First-principles data

Task: estimate the GGA-PBEsol result for Ge5Si4C in Imm2.
Answer: density of states within about 0.2 eV of the Fermi level 0.127 states/eV per atom

Q: What does GGA-PBEsol give for Pb2CdS3 in Immm?
A: The volume is 23.6 Å³ per atom.

Q: What does r²SCAN give for Rh8Cu in I4/mmm (+4.5% shear strain between [001] and [100])?
A: The density of states within about 0.2 eV of the Fermi level is 1.638 states/eV per atom, the energy relative to the unstrained cell is 13.35 meV/atom and the shear stress is 6.957 GPa.

Q: What does HSE give for CsY2TlTe4 in P-6m2?
A: The density is 5.733 g/cm³, the mean distance to the nearest neighbour is 3.236 Å, the lattice constant a is 4.478 Å, the lattice constant c is 17.11 Å and the mean distance from the Te site to its 3 nearest neighbours is 3.101 Å.

Task: estimate the HSE result for PdNiInSb in P4mm.
Answer: calculated band gap 0.00 eV

Q: What does SevenNet-l3i5 (machine-learned potential) give for CrRu4 in I4/m?
A: The volume is 13.7 Å³ per atom.

Task: estimate the BLYP result for ZnSnBr6 in R-3.
Answer: volume 32.0 Å³ per atom

Task: estimate the mBJ result for CsK2MnSe4 in I-42m.
Answer: largest spin moment on one atom 1.936 μB